LiSn₂P₂ [R3̄m, #166] was studied in vdW-DF3-opt2, where its formation energy per atom equals -0.26 eV/atom. Within r²SCAN, Y3FeAl3Si2 [P-62m] is found to have a formation energy per atom of -0.65 eV/atom. Within r²SCAN, CaZrTi2O7 [P-1] is found to have a formation energy per atom of -3.51 eV/atom. In experiments on CaZrTi2O7 (zirconolite, C2/c), the formation enthalpy is -3713.8 kJ/mol (298.15 K, oxide melt solution calorimetry). Bi₄InSe₇ [C2/m, #12] was studied in r2SCAN+rVV10, where its formation energy per atom equals -0.42 eV/atom. Sn₃WO₆ [P1̄, #2] was studied in HSE06, where its formation energy per atom equals -1.49 eV/atom. Within HSE06, cation-ordered rock salt Li₃NbO₄ is found to have a formation energy per atom of -2.50 eV/atom. LaIr2B2 [Fddd] was studied in r²SCAN, where its formation energy per atom equals -0.85 eV/atom. Within r²SCAN, YZrGa [P6₃/mmc, #194] is found to have a formation energy per atom of -0.40 eV/atom. Within r²SCAN, Ca₃Al₂O₆ [P1, #1] is found to have a formation energy per atom of -3.23 eV/atom. As measured, Ca3Al2O6 (Pa-3) has a formation enthalpy of -3587.8 kJ/mol, or -3.3805 eV/atom (298.15 K). Within r²SCAN, ordered Ba₁.₅Sr₁.₅SbN [P6₃/mmc, #194] is found to have a formation energy per atom of -1.10 eV/atom. MgTaRu₂ [Fm3̄m, #225] was studied in r²SCAN, where its formation energy per atom equals -0.39 eV/atom. Within PBEsol, Nb2Co3Ge [P63/mmc] is found to have a formation energy per atom of -0.38 eV/atom. Within r²SCAN, CuAlTeSe [Cc, #9] is found to have a formation energy per atom of -0.57 eV/atom. ThHf₃N₅ [Cmcm, #63] was studied in r²SCAN, where its formation energy per atom equals -1.95 eV/atom. Within r2SCAN+rVV10, fergusonite LaNbO₄ is found to have a formation energy per atom of -3.47 eV/atom. Within r²SCAN, Co₇PdSi₁₆ [Fm3̄m, #225] is found to have a formation energy per atom of -0.38 eV/atom.